DFT results

Within r2SCAN meta-GGA, the (02-21) surface of LaFe12B6 (R-3m) (ending in 2 Fe over Fe2B and, on the other side, ending in La over 2 Fe) is found to have a mean E_surf of 2.19 J/m^2 and a mean tensile surface stress τ (in-plane average) of 2.3 N/m.

Within r2SCAN with HSE06 band edges, substitutional chromium on the hafnium site (Cr_Hf) in Hf₂N₂Se (P6₃/mmc, No. 194) (in the growth limit that most favours this defect) is found to have a defect formation energy at the valence band maximum (q = +2) of 2.41 eV, a defect formation energy at the valence band maximum (q = +1) of 2.33 eV, a defect formation energy at the valence band maximum (q = 0) of 2.26 eV, a defect formation energy at the valence band maximum (q = -1) of 2.91 eV and a defect formation energy at the valence band maximum (q = -2) of 4.18 eV.

Cl on Se's site in ZrSe3 (P21/m) (site 2e at 0.74 0.25 0.45, in the growth that favours it most) was studied in r2SCAN+rVV10 with HSE06 band edges (remark: further charges may be stable), where its formation energy with the Fermi level at midgap equals 0.47 eV.

Within r2SCAN meta-GGA, BaHf(PO₄)₂(001) (C2/m, No. 12) (top layer half a plane of Ba, then O) is found to have a position of filled surface states above the valence band edge of 0.16 eV and a mean of the two principal surface stresses (tension positive) of -0.9 N/m.